First-principles data

With HSE06, we obtain for Rb4CdP2 in R-3m an electron band mass of 0.27 m₀.
Calculations on BaAgIBr2 in C2/m, no. 12 with r²SCAN yield an electron band mass of 0.35 m₀.
With PBEsol, we obtain for Ga2AlNP2 in Imm2, no. 44 an electron band mass of 0.11 m₀.
With r²SCAN, we obtain for KBiSSe in R3m, no. 160 an electron band mass of 0.23 m₀.
With mBEEF, we obtain for CsRbCaCl2Br2 in I4mm, no. 107 an electron band mass of 0.45 m₀.
With LDA, we obtain for CaPbSe2 in R-3m, no. 166 an electron band mass of 0.19 m₀.
With r²SCAN, we obtain for PbMg5Se6 in C2/m, no. 12 an electron band mass of 0.41 m₀.
Calculations on CsAgTe in P6_3/mmc, no. 194 with r²SCAN yield an electron band mass of 0.11 m₀.